{"compound": "ScNiCu2", "space_group": "I-4m2", "method": "DFT (r2SCAN)", "volume-specific absorption cross-section σ_abs/V of a small sphere in H₂O (400–700 nm) [μm²/μm³]": 13, "volume-specific absorption cross-section σ_abs/V of a small sphere in H₂O (700–1350 nm) [μm²/μm³]": 4.4}